DFT results

gas-phase dissociative ionization e⁻ + NEt2 → CH3CHNCH2CH3⁺ + H + 2 e⁻, parent molecule: diethylaminyl radical | ωB97M-V//ωB97X-D3(BJ) (remark: not checked against measurements) | thermochemical threshold energy at 0 K 9.81 eV
bare amorphous Al2O3, C atom (in C2H6Al; bonded to 3 H and Al, and to Al of the surface) of reacted AlMe3 (split into C2H6Al (on Al and O) and CH3 (on Al)), coverage 0.90 per nm² | r2SCAN+rVV10 (remark: one small patch, and a learned potential made the glass; other products may be lower) | shortest bond length C-H 1.09 Å | longest bond length C-H 1.10 Å | bond length C-Al 2.06 Å | bond length C-Al (to the surface) 2.19 Å | height above the adsorbate-free surface's top heavy atom 1.5 Å
unsupported 6-cation-layer Hf$_{0.5}$Zr$_{0.5}$O$_2$ (010) slab cleaved from the antipolar Pbca phase, Miller indices referred to a 10.0 × 5.2 × 5.1 Å cell, alternating Hf and Zr planes, clean surface | r2SCAN+rVV10 (remark: this method missed its lab check) | change from the bulk in the spacing between cation layers 1 and 2 (counted from the face with the higher vacuum level) -3.9 % | change from the bulk in the spacing between cation layers 2 and 3 (counted from the face with the higher vacuum level) 0.5 % | change from the bulk in the spacing between cation layers 3 and 4 (counted from the face with the higher vacuum level) -0.1 % | change from the bulk in the spacing between cation layers 4 and 5 (counted from the face with the higher vacuum level) 0.7 % | change from the bulk in the spacing between cation layers 5 and 6 (counted from the face with the higher vacuum level) -2.5 %
Σ13 [001] STGB on the (320) plane in BCC Fe | r2SCAN meta-GGA (remark: not checked against measurements; r2SCAN probably overstates its magnetism; may depend on the cell's size) | work of separation 3.92 J/m²
polar orthorhombic (Pca21) HfO2 with Gd on 6.25% of the cation sites and compensating vacancies on 1.56% of the O sites, (111) film at -3% biaxial strain, one quasi-random Hf30Gd2O63 cell | r2SCAN meta-GGA (remark: not checked against measurements) | mean static permittivity (at fixed strain) 21.2 | static permittivity normal to the film (at fixed strain) 23.0 | mean optical permittivity 4.68 | static permittivity along the long axis a (at fixed strain) 18.5 | static permittivity along b (at fixed strain) 21.9 | static permittivity along the polar axis c (at fixed strain) 23.0
amorphous InGaZnO$_4$ with a low mass density of 5.53 g cm⁻³, O atom (bonded to 1 In, 1 Ga and 2 Zn; 3.19 Å from the defect) at an O vacancy (charge 0; the missing O was bonded to 2 In and 1 Ga; nearest metals Ga at 1.8 Å, In at 1.8 Å, In at 2.7 Å, Ga at 2.9 Å and Zn at 3.3 Å) | LAK on r2SCAN geometries (remark: such values missed their lab check; a learned potential made the glass) | quadrupole coupling C_Q of ¹⁷O -4.02 MHz
a-SiO$_2$ with a surface OH coverage of 4.1 per nm², reaction O-H* + HfCl4 → O-HfCl3* + HCl at a full inhibitor layer of benzotriazole (bound by benzotriazole + OH* → C6H4N3* + H2O; 2.1 per nm²), less one molecule per cell,, cell footprint 1.45 nm², gas pressure set to 10 Pa | transition-state theory on optB88-vdW//r2SCAN+rVV10 (remark: not checked against measurements; one patch of a glass that a learned potential made; the reference layer relaxed to a lower form; the slab has a lower form; with estimated vibrations) | log10 of the net rate per site in s⁻¹, ignoring competing reactions (150 °C) -1.0 | log10 of the net rate per site in s⁻¹, ignoring competing reactions (250 °C) 1.5 | log10 of the net rate per site in s⁻¹, ignoring competing reactions (350 °C) 1.6
elementary step CHCHO* + * → C$_2$H$_2$* + O* on Mo(110) | RPBE//rev-vdW-DF2 (remark: not checked against measurements) | reaction energy (each species adsorbed separately) -2.31 eV
clean Ge(001)-2x1, Si top layer, reaction SiH3CH3(g) → SiH2CH3* + H* (dissociative adsorption) at the two atoms of one dimer (bare Si and bare Si), 2.56 nm² supercell | transition-state theory on r2SCAN+rVV10 (remark: this method missed its lab check on barriers) | log10 of the rate of crossing the barrier in s⁻¹ (from the gas at 1 Torr, per free site, 300 °C) 4.1 | log10 of the rate of crossing the barrier in s⁻¹ (from the gas at 1 Torr, per free site, 400 °C) 3.8 | log10 of the rate of crossing the barrier in s⁻¹ (from the gas at 1 Torr, per free site, 500 °C) 3.6 | log10 of the rate constant of crossing the barrier in s⁻¹ (from the adsorbed state, 300 °C) 10.1 | log10 of the rate constant of crossing the barrier in s⁻¹ (from the adsorbed state, 400 °C) 10.4 | log10 of the rate constant of crossing the barrier in s⁻¹ (from the adsorbed state, 500 °C) 10.7
La- and F-doped o-HfO$_2$ (Pca2₁), La on 3.12% of cation sites and F on 1.56% of anion sites, zero pressure, one Hf$_{31}$LaO$_{63}$F SQS | HSE06 hybrid DFT (remark: not checked against measurements) | Hill bulk modulus 214 GPa | Hill shear modulus 114 GPa
gaseous Mo(NCMe)2⁻, quartet, anion of: bis(acetonitrile)molybdenum | ωB97X-D3(BJ) | zero-point energy 2.437 eV
Be on Sn's site in free-standing monolayer 1T-SnS2 | r2SCAN+rVV10 (remark: a lower bound, as the guest's own compounds aren't counted; not checked against measurements) | formation energy when neutral (Sn-rich, with Be from hcp Be) 1.21 eV | formation energy when neutral (S-rich, with Be from hcp Be) -0.17 eV
amorphous In-Zn oxide (In:Zn = 2:1), O atom (bonded to 3 In and 1 Zn; 3.20 Å from the defect) at interstitial H (charge -1; as a hydroxyl; nearest metals Zn at 2.2 Å, In at 2.6 Å, Zn at 2.9 Å, In at 3.1 Å and In at 3.1 Å) | LAK on r2SCAN geometries (remark: such values missed their lab check; a learned potential made the glass; the structure isn't a minimum in HSE06; it may ionize in a larger cell; metals trap two of the electrons, and in HSE06 such forms are almost never as stable as charge +1; includes a lasting rearrangement of the glass) | quadrupole coupling C_Q of ¹⁷O -2.59 MHz
the aqueous equilibrium [Ge(OH)6]²⁻ + C3H4O4 ⇌ [Ge(C3H2O4)(OH)4]²⁻ + 2 H2O, ligand, in any protonation state: malonate | ωB97M-V/SMD//B3LYP-D4 with no outer waters (remark: not checked against measurements, and ωB97M-V/SMD's mean absolute error on binding constants is 8.1 log units) | log10 of the equilibrium constant at 25 °C 20.2 | standard Gibbs energy of reaction at 25 °C -115.1 kJ/mol
gaseous PBr2, name: phosphorus dibromide | ωB97X-D3(BJ) | harmonic wavenumber (mode 1 of 3 in ascending order) 135 cm-1 | harmonic wavenumber (mode 2 of 3 in ascending order) 435 cm-1 | harmonic wavenumber (mode 3 of 3 in ascending order) 437 cm-1
an intermediate of the gas-phase ligand exchange Rh(CH2CHCH2)3 + AlH3 → RhH(CH2CHCH2)2 + AlH2(CH2CHCH2), singlet, with both the old and the new bonds | PBE0-D3(BJ)//ωB97X-D3(BJ) (remark: not checked against measurements) | enthalpy at 298 K relative to the separated reactants -111.6 kJ/mol
Sc at the Σ11 (113)[1-10] symmetric tilt grain boundary in fcc Cu, sitting substitutionally on Cu positions, solute excess counted as 1.18 solute atoms per nm² | LAK + Landauer transport (remark: the same calculation in r2SCAN missed its lab check on pure metals' clean boundaries; may not be converged) | specific resistance added to the clean boundary's 0.0974 fΩ m² | specific resistance 0.164 fΩ m² | mean electron reflection probability 15.7 % | Landauer conductance per area 0.9547 ×10¹⁵ S/m²
Al2O3 on As-terminated In0.5Ga0.5As(001), Ga atom (bonded to 1 O at 1.93 Å and 3 As at 2.43 to 2.61 Å; bonded to the added O; 2.1 Å into the In0.5Ga0.5As from the interface) at O on As's site with added H (charge +2; 3.0 Å into the In0.5Ga0.5As from the interface) in a stack | r2SCAN ΔSCF on HSE06 geometries (remark: atoms' shifts narrowly missed their lab check; one small model of the interface; the alloy is an ordered stand-in; a final state kept from drawing electrons into an empty level) | core-level Ga 2p binding-energy shift (relative to the same atom without the defect) 0.62 eV
beta-gallium sesquioxide in C2/m, No. 12, $\mathrm{C_{O}}$, 3-fold Ga-coordinated O site, mean distance 1.87 Å, total magnetic moment 0 μB for q = 0 and 1 μB for q = -1 | DD-r2SCAN + one-dimensional multiphonon theory with HSE06 coupling (remark: one vibration describes it poorly; from an extrapolated curve; other routes probably dominate; such values missed their lab check badly, and real capture can be far faster) | direct multiphonon capture cross-section at 300 K (electron capture at charge 0) 8.5e-23 cm²
OH-terminated m-HfO$_2$(-111) (terminal OH: 2.3 nm⁻², bridging OH: 2.3 nm⁻²), O atom (bonded to C; accepting an H bond from O; one of 2 alike) of intact adsorbed Mo(CO)6, at a coverage of 0.76/nm² | PBEsol ΔSCF on r2SCAN+rVV10 geometries (remark: its lab check passed, but had no case like this; a bond of the surface opens) | core-level O 1s binding energy (from the vacuum level of the adsorbate-free surface, calibrated to one measured line) 538.33 eV | core-level O 1s binding-energy shift (relative to the substrate's own line) 2.98 eV
β-Si3N4 in P63/m, N on Si's site, charge -2, spin 1/2, about C1 symmetry, nucleus: Si with 4 N at 1.72 to 1.78 Å, 2.6 Å from the atom with the most spin | HSE06 hybrid DFT (remark: the isotropic part lacks core polarization) | isotropic ²⁹Si hyperfine coupling a 4.28 MHz | axial ²⁹Si hyperfine coupling b (A∥ = a + 2b) -0.77 MHz
amorphous In-Ga oxide (In:Ga = 2:1), In atom (neighbours O at 2.09, 2.10, 2.16 and 2.16 Å; H at 1.91 Å; nearest metal In at 3.19 Å; 1.91 Å from the defect) at interstitial H (charge -1; as H on metal; nearest metals In at 1.9 Å, In at 1.9 Å, Ga at 2.5 Å, Ga at 2.6 Å and In at 3.2 Å) | r2SCAN meta-GGA (remark: not checked against measurements; a learned potential made the glass; usually not the lowest form at this charge; includes a lasting rearrangement of the glass; without the cell's charged background, about 0.2 eV higher per unit of positive charge; with the core hole its sign may differ) | initial-state In 1s binding-energy shift (relative to its element's mean in the defect-free film) 0.58 eV | initial-state In 1s binding-energy shift (relative to the same atom without the defect) -0.06 eV
substitutional W on the Ir site at the Σ3 (112)[1-10] symmetric tilt grain boundary of CsCl-type IrAl, solute at the Ir site with the most free volume, 1 atom per 0.88 nm² | r2SCAN meta-GGA (remark: not checked against measurements) | segregation energy from a substitutional site in bulk IrAl (negative if bound) -0.25 eV
O_i near the a-Al$_2$O$_3$/a-InGaZn$_4$O$_7$ interface, 7.0 Å into the amorphous InGaZn4O7 from interface 2, bonded to 1 In + 3 Zn at charge +2, bonded to 1 Ga + 2 In + 1 Zn at charge -2 | TASK (remark: one site in one model; one charge is only metastable; the glass itself may hold the carrier; the defect moves or rebonds away from this site; the same calculation in HSE06 missed its lab check) | transition level above valence band of amorphous InGaZn4O7 (+2/+1) -0.58 eV | transition level above valence band of amorphous InGaZn4O7 (+1/0) -0.07 eV